Computed values

Q: What does r2SCAN+rVV10 give for the reaction NH2N(CH3)2(g) → NH2* + N(CH3)2* (dissociative adsorption; NH2 goes to the N atom and N(CH3)2 to the Ga atom) at two top atoms that surface each other across a trough (bare Ga and bare N) on clean GaN(10-10) (1.32 nm² cell)?
A: The q_Bader of the reacting Ga atom at the TS is 1.72 e.

Task: estimate the DFT-r2SCAN result for Mn substituting on the Cu site at the (211) twin interface in the θ phase CuAl2 (substitutional at a Cu site 0.5 Å from the GB plane, one solute per 0.74 nm²) (remark: not checked against measurements).
Answer: segregation energy E_seg (zero: solute substituting in bulk CuAl2, negative: bound) 0.06 eV

Task: estimate the scalar-relativistic r2SCAN result for an isolated system of one neutral argon atom and one neutral arsenic atom (spin treatment: unrestricted, state: lowest found).
Answer: 2M_S at R = 0.5 Å 5, 2M_S at R = 0.6 Å 3, 2M_S at R = 0.7 Å 3, 2M_S at R = 0.8 Å 3, 2M_S at R = 0.9 Å 1 and 2M_S at R = 1 Å 1

Task: estimate the BEEF-vdW on rev-vdW-DF2 geometries result for an ordered monolayer of the phosphonic acid C18H39O3P (R-PO(OH)2 → RPO3* + H2, R = octadecyl) on uncoated TiN(100) substrate (3.74 molecules per square nanometre, with 1 in the computational cell) (remark: not checked against measurements).
Answer: per-molecule reaction energy ΔEr (from the uncoated surface and gaseous reactant, ΔEr < 0 favorable) -3.54 eV and surface work function prior to functionalisation 3.15 eV

Q: What does r2SCAN on r2SCAN+rVV10 geometries give for a Mo atom (in ClMoO2; bonded to 2 O and Cl, and to 2 O of the surface) of the adsorbed product of the step O-H* + MoO2Cl2 → O-MoO2Cl* + HCl on AlN(10-10), with one OH on each top Al and one H on each top N (coverage 1.08 per nm²) (remark: the surface is metastable, as it has a lower form; the product may have lower forms; less sure, as electrons probably drifted into a level that the hole pulls down)?
A: The net Bader charge of the core-ionized molybdenum atom, core-hole charge included is 2.32 e and the Bader electrons gained by the adsorbate upon core-hole creation (overestimates the charge transfer) is 0.40.

Task: estimate the DFT-r2SCAN result for the Σ27 (552)[1-10] symmetric tilt grain boundary in bcc Ta (remark: not checked against measurements; may depend on the cell's size).
Answer: ideal work of separation 4.34 J/m^2

Q: What does ωB97M-V//ωB97X-D3(BJ) give for the product complex of the gas-phase abstraction Ru(C2H5)Cp(CO)2 + OH → Ru(CH3CH)Cp(CO)2 + H2O (in the doublet electronic state) (remark: not checked against measurements)?
A: The enthalpy minus the summed enthalpies of the isolated reactants, all at 298 K is -111.1 kJ/mol.

Task: estimate the r2SCAN+rVV10 result for the reaction Zn* + 2 F* + 2 Al(CH3)3(g) → Zn(CH3)2(g) + 2 AlF(CH3)2(g) at the added Zn atom (originally bonded to 5 F) on ZnF2(110) with an extra ZnF2 formula unit (1.65 nm² surface cell) (remark: this method missed its lab check on which materials etch).
Answer: overall reaction energy per atom removed 0.02 eV

Task: estimate the rev-vdW-DF2 on r2SCAN+rVV10 geometries result for the reaction Si-O + H2O → Si-OH + H-O of one molecule with one Si-O bond in densified a-SiO2 (one representative site, d(Si–O) = 1.62 Å, ∠Si–O–Si = 137°, attacked Si bound to 4 O, leaving O to 2 Si) (remark: not checked against measurements; the glass is a bond-switching model; other bonds change too).
Answer: relative energy ΔE of the reactant complex (free gas + empty glass = 0) -0.31 eV

Q: What does r2SCAN on HSE06 geometries give for Ge on In's site next to N on O's site in bixbyite In2O3 (Ia-3) (charge +1, spin 1/2, on the In site with 6 O at a mean 2.18 Å, about C1 symmetry, nucleus: Ge with 5 O at 1.93 to 1.99 Å and 1 N at 1.96 Å, part of the defect, 1.96 Å from the atom with the most spin) (remark: this charge is never the stable one)?
A: The CQ(⁷³Ge) is 30.4 MHz and the N↑ − N↓ in the atom's Voronoi cell is -0.010 electrons.

Task: estimate the transition-state theory on rev-vdW-DF2//r2SCAN+rVV10 (no better than guessing on published processes) result for the initial uptake of MoCl5 after the inhibitor 3-hexyne (100 Pa; a full layer wherever it stays) on bare Mo(110) versus AlN(0001), with NH2 on three in four of the top Al atoms and NH3 on the rest (10 Pa precursor partial pressure) (remark: this method missed its lab check on sticking probabilities; first steps on ideal surfaces, not a film's selectivity; the limits are for a further step that takes 1 s or no time; this approach missed its lab check on selectivity; uptake on AlN may be too low; uptake on Mo(110) is rough).
Answer: lower bound on the orders of magnitude by which uptake is faster on Mo(110) than on AlN at 250 °C 1.7, lower bound on the orders of magnitude by which uptake is faster on Mo(110) than on AlN at 400 °C -1.7, lower bound on the orders of magnitude by which uptake is faster on Mo(110) than on AlN at 550 °C -3.8, upper bound of log_10(r_Mo(110)/r_AlN), r = uptake rate, at 250 °C 4.5, upper bound of log_10(r_Mo(110)/r_AlN), r = uptake rate, at 400 °C 3.9 and upper bound of log_10(r_Mo(110)/r_AlN), r = uptake rate, at 550 °C 3.3

Q: What does harmonic transition-state theory on r2SCAN+rVV10//rev-vdW-DF2 give for the reaction Si3H8* + Cl* → SiH3SiH2SiH2* + HCl* on Si-terminated C54-TiSi2(111) (remark: the same calculation in rev-vdW-DF2 missed its lab check on barriers)?
A: The log10 of the site-normalized forward rate constant in s⁻¹ at unit coverages, 200 °C is -0.6, the log10 of the site-normalized forward rate constant in s⁻¹ at unit coverages, 300 °C is 1.8, the log10 of the site-normalized forward rate constant in s⁻¹ at unit coverages, 400 °C is 3.5 and the log10 of the backward rate constant in site⁻¹ s⁻¹ at 300 °C and unit coverages is 6.6.

Task: estimate the harmonic transition-state theory on r2SCAN+rVV10//rev-vdW-DF2 result for the reaction Co(tmeda)Cl* → Co(tmeda)* + Cl* on Si-terminated CoSi2(111) (tmeda: tetramethylethylenediamine) (remark: the same calculation in rev-vdW-DF2 missed its lab check on barriers; no saddle was found on the path).
Answer: log10 of the rate constant of the forward reaction in s⁻¹ at 200 °C 12.1, log10 of the rate constant of the forward reaction in s⁻¹ at 300 °C 12.4, log10 of the rate constant of the forward reaction in s⁻¹ at 400 °C 12.6 and log10 of the backward rate constant in site⁻¹ s⁻¹ at 300 °C and unit coverages 8.7

Task: estimate the rev-vdW-DF2 result for the conversion of Mo(NH2)F5* and H* to Mo(NH2)F4* and HF* on the mixed Mo–N termination of β-Mo2N(001).
Answer: Mo-F bond length in the transition state (breaking bond) 2.24 Å, d(F–H) at the transition state for the incipient bond 1.20 Å, magnitude of the TS imaginary frequency with the slab atoms held fixed 898 1/cm, net charge on the adsorbate at the saddle point (Bader partitioning) -1.29 e and ZPE correction to Ea,fwd -0.03 eV

Q: What does rev-vdW-DF2//r2SCAN+rVV10 give for NH3 adsorbed on 4H-SiC(000-1), with one H on each top C atom (coverage 1.02 per nm², intact) (remark: not checked against measurements)?
A: The Ead (negative values indicate attraction to the surface) is -0.13 eV.

Q: What does rev-vdW-DF2 give for CHC on the Si-terminated (110) surface of Mo5Si3 (remark: this method missed its lab check)?
A: The formation energy with CH4(g) and H2(g) as reference states is 2.77 eV.